First-principles data

We ran GGA-PBEsol on a Pt-for-Co substitution in Al1 Co1 Ni1 Ti1 (F-43m) (1 in 8) and found that its energy of substitution is -0.7 eV.